First-principles data

the product complex of the gas-phase reaction HfI4 + Si(NH2)3 → HfI3 + SiI(NH2)3, doublet; second reactant: a molecular model of a K centre, which is a threefold Si with an unpaired electron; surface modeled: silicon nitride | ωB97X-D3(BJ) | distance between the Hf and I atoms whose bond is broken in the reaction: 4.87 angstrom | Mayer bond order of the reaction's scissile Hf–I bond: 0.00 | d(Si–I) for the bond formed by the reaction: 2.41 angstrom | MBO of the Si–I bond that forms in the reaction: 1.20
gas-phase reaction SnH3(OtBu) → SnH2(OtBu) + H | PBE0-D3(BJ) | Sn-H bond distance to the departing ligand in the reactant complex: 1.712 angstrom | total bond order to the leaving ligand (Wiberg-Mayer analysis): 0.91 | relaxed force constant of the bond that breaks: 216 N/m | QTAIM charge of the leaving ligand in the reactant: -0.35 e | ΔE_elec for dissociation into unrelaxed fragments: 313 kJ/mol
gaseous NBr, name: nitrogen monobromide | binary-encounter-Bethe (BEB) theory on Hartree-Fock orbitals with an ωB97M-V threshold (remark: not checked against measurements; its ionization threshold is unsure) | σ_ion (total, electron impact, 12 eV): 0.162 Å² | σ_ion (total, electron impact, 15 eV): 0.815 Å² | σ_ion (total, electron impact, 20 eV): 2.05 Å² | σ_ion (total, electron impact, 30 eV): 3.70 Å² | σ_ion (total, electron impact, 50 eV): 5.04 Å² | σ_ion (total, electron impact, 70 eV): 5.29 Å²
CHCH2CCCHCHC on Ir(211) | RPBE//rev-vdW-DF2 (remark: the same calculation in rev-vdW-DF2 missed its lab check) | ΔE_f [CH4(g)/H2(g) reference]: 8.83 eV
NiZnSb (F-43m) | RPBE (remark: not checked against measurements) | (ħω_p)²: 38.9 eV²
HfSiO4 (I41/amd), B on O's site | DD-RSH-CAM | ε(+/-) − E_v: 5.77 eV | E_c − ε(+/-): 3.10 eV | ε(-/2-) − E_v: 6.59 eV | E_c − ε(-/2-): 2.28 eV | ε(2-/3-) − E_v: 6.89 eV | E_c − ε(2-/3-): 1.97 eV
5-layer stack of GaSe in AbbA BccB CaaC AbbA BccB stacking, bottom-up stacking notation, uppercase anions | r2SCAN+rVV10 | out-of-plane distance between the interfacial atomic planes of layers 1 and 2 from the bottom: 3.303 angstrom | out-of-plane distance between the interfacial atomic planes of layers 2 and 3 from the bottom: 3.295 angstrom | out-of-plane distance between the interfacial atomic planes of layers 3 and 4 from the bottom: 3.295 angstrom | out-of-plane distance between the interfacial atomic planes of layers 4 and 5 from the bottom: 3.303 angstrom
amorphous InGaZnO4, O atom (neighbours Ga at 1.87 Å (which has 4 O), In at 2.07 Å (5 O), In at 2.13 Å (4 O); 3.26 Å from the defect) at an O vacancy (charge 0; the missing O was bonded to 2 In and 1 Ga; nearest metals In at 1.9 Å, In at 1.9 Å, Ga at 3.0 Å, In at 3.1 Å and Ga at 3.5 Å), 1 eV broadening applied, energy calibrant: measured ZnO peak | r2SCAN with a full core hole (remark: not checked against measurements; a learned potential made the glass) | peak absorption cross section at the oxygen K edge (1st peak out of 3): 0.82 Mb | oxygen K-edge photoabsorption cross section at peak 2 of 3: 0.64 Mb | absolute height of the 3rd of 3 oxygen K-edge absorption peaks: 0.55 Mb
amorphous mixed oxide of indium, gallium and zinc in the atomic proportions 10:1:1, In atom (bonded to 6 O at 2.07 to 2.43 Å), non-defective cell, melt-quench realization 3 | r2SCAN meta-GGA (remark: such values missed their lab check, which had only other elements; a learned potential made the glass) | C_Q(¹¹⁵In): -199 MHz | η_Q: 0.84
SiF2 adsorbed on Si-terminated Mo5Si3(110) | rev-vdW-DF2 (remark: this method missed its lab check) | adsorption energy E_ads (negative = bound): -2.22 eV | formation energy referenced to gas-phase HF, SiH4 and H2: -3.32 eV
SiGe (F-43m) with In replacing 1.56% of the Si atoms (3.7×10²⁰ cm⁻³), non-SOC calculation, ordered alloy host at its undoped r2SCAN lattice constants, periodic neutral impurity array | TASK on r2SCAN geometries (remark: not checked against measurements) | energy difference between the valence band edge and the Fermi level (E_v − E_F): 0.201 eV | E_C − E_F: 1.214 eV
LaPt5 (P6/mmm), after r2SCAN structural relaxation | r2SCAN + Boltzmann transport with a constant mean free path (remark: not checked against measurements) | transverse orbital magnetoresistance Δρ/ρ at Bλ = 100 T nm (averaged over three axes): 3.5 % | transverse orbital magnetoresistance Δρ/ρ at Bλ = 1000 T nm (averaged over three axes): 66 % | orbital contribution to the longitudinal magnetoresistance at Bλ = 100 T nm, averaged over x, y and z: 1.9 % | orbital contribution to the longitudinal magnetoresistance at Bλ = 1000 T nm, averaged over x, y and z: 24 %
NbCoSi (Pnma), r2SCAN structure, axes b < a < c | HSE06 + Boltzmann transport with a constant relaxation time (remark: the same calculation in r2SCAN missed its lab check on Hall coefficients for a constant mean free path; the mean Hall coefficient's sign depends on the scattering that is assumed) | ordinary Hall effect (OHE) coefficient in a weak a-axis magnetic field at 295 K (negative for electrons): -17.1 ×10⁻¹⁰ m³/C | ordinary low-field Hall coefficient R_H for B ∥ b at 295 K (negative for electrons): 1.63 ×10⁻¹⁰ m³/C | low-field ordinary Hall coeff. (295 K, B ∥ c, n-type negative): -4.65 ×10⁻¹⁰ m³/C | direction-averaged ordinary low-field Hall coefficient R_H at 295 K (negative for electrons): -6.72 ×10⁻¹⁰ m³/C
diamond cubic Si (Fd-3m), Al on Si's site next to interstitial Co, charge 0, spin 1, about C3v symmetry, nucleus: Si with 3 Si at 2.35 Å, 1 Al at 2.47 Å and 1 Co at 2.70 Å, 2.7 Å from the atom with the most spin, mean of 3 alike | DD-PBE0 on HSE06 geometries (remark: the isotropic part lacks core polarization) | isotropic hyperfine interaction with the ²⁹Si nucleus: -18.7 MHz | ²⁹Si anisotropic HFCC A_aniso (A∥ = A_iso + 2A_aniso): -1.84 MHz
bilayer 3R-WS2 with stacking sequence AbA-BcB from bottom to top, with +4% biaxial strain applied, stacking notation starts at the bottom, capitals mark anions | r2SCAN+rVV10 (remark: not checked against measurements) | E_VBM(Γ) − E_vac (top side): -5.342 eV | VBM weight on layer 1 from the bottom: 45 % | VBM weight on layer 2 from the bottom: 55 % | conduction band minimum at K relative to the top vacuum level: -4.746 eV | proportion of the conduction-band-edge state localised in layer 1 from the bottom: 100 % | proportion of the conduction-band-edge state localised in layer 2 from the bottom: 0.00 %
initially bare bixbyite In2O3(111), after replacing 0.6 O per nm² by 2 Cl each, 1.78 nm² cell | HSE06//r2SCAN+rVV10 | shift of the vacuum level from the unmodified surface, relative to the potential deep in the slab: 0.26 eV
w-ZnO with 4.17% Ga and 2.08% compensating vacancies on the cation sublattice, zero stress, one Zn45Ga2O48 special quasirandom structure (SQS) | r2SCAN meta-GGA (remark: the same calculation in r2SCAN+rVV10 missed its lab check) | ordinary component of the high-frequency dielectric tensor, E ⊥ c: 4.26 | ε∞ (E ∥ c): 4.32
Si(001) surface covered with Si2N2O, Si dangling bond (backed by three Si, a centre of the Pb family) near the interface, 0.8 Å into the Si from interface 1, total charge -1, reaction: Si-H + H in a bond of the channel → bare Si + H2 | r2SCAN meta-GGA (remark: one path at one site in one model; the bonds that change differ from those named; the same calculation in HSE06 missed its lab check) | energy of the initial state relative to the neutral dangling bond alone, H2 in the gas and an electron at the conduction edge of Si: 0.24 eV | energy of the transition state relative to the neutral dangling bond alone, H2 in the gas and an electron at the conduction edge of Si: 1.27 eV | energy of the final state relative to the neutral dangling bond alone, H2 in the gas and an electron at the conduction edge of Si: 1.04 eV
a-SiO2 surface at a free OH coverage of 1.4 per nm², one impact of a neutral 15 eV Ar atom, incident along the normal, aimed at a point 0.1 Å from the highest Si atom, on a line that passes 1.28 Å from O at the top and 1.96 Å from H 0.1 Å above the top, slab at 0 K, depths below the host's highest atom, negative above it | r2SCAN molecular dynamics (remark: one trajectory, not a mean; a learned potential made the glass) | projectile d_NN (t = 1.3 fs): 3.35 angstrom | projectile d_NN (t = 8.8 fs): 2.77 angstrom | projectile d_NN (t = 16.3 fs): 2.26 angstrom | projectile d_NN (t = 25.3 fs): 1.98 angstrom | projectile d_NN (t = 35.8 fs): 1.76 angstrom | projectile d_NN (t = 40.3 fs): 1.81 angstrom
Pt_2 on clean monoclinic HfO2(-111), putative global minimum, unreacted with the surface | rev-vdW-DF2 (remark: the same calculation in r2SCAN+rVV10 missed its lab check; a lower structure may have been missed) | formation energy per atom relative to the bulk metal: 2.30 eV
the gas-phase dissociative ionization e⁻ + GeH2Cl → GeH2 + Cl⁺ + 2 e⁻ | r2SCAN-D4//ωB97X-D3(BJ) (remark: not checked against measurements) | 0 K thermochemical limit for the reaction: 16.30 eV
β-Si3N4(0001) with 6.0 NH2 and 6.0 NH per nm², Zn atom (bonded to 2 C, and to N of the surface) of intact adsorbed ZnEt2, coverage 0.67 per nm² | PBEsol ΔSCF on r2SCAN+rVV10 geometries (remark: its lab check passed, but had no case like this; its calibration, in a metal, may not carry over) | binding energy E_b of the zinc 2p3/2 level with respect to the vacuum level of the surface without adsorbates (calibrated to one measured line): 1025.32 eV
Li-Hf co-doped wurtzite AlN with 12.5% Li and 25% Hf on the cation sites, fully relaxed, single Al30Hf12Li6N48 SQS, single domain | DFT-LDA (remark: not checked against measurements) | C11: 277 GPa | C12: 140 GPa | C13: 128 GPa | C33: 140 GPa | C44: 105 GPa
the aqueous cleavage of the Si-N bond of Si(OH)3-NH2 (a cluster model of silicon nitride) by OH⁻, 3 further explicit waters, etchant at 1 mol/L, associative path | DLPNO-CCSD(T)/CBS//B3LYP-D4 plus ωB97M-V/SMD solvation (remark: this method missed its lab check) | Gibbs free energy change for forming the third intermediate (adduct) from the isolated reactants at 25 °C: -8.3 kJ/mol | fourth transition-state free energy with respect to infinitely separated reactants (silicon–nitrogen bond cleavage, 25 °C): -6.6 kJ/mol | G_rel of the product complex (25 °C, reference: infinitely separated reactants): -51.3 kJ/mol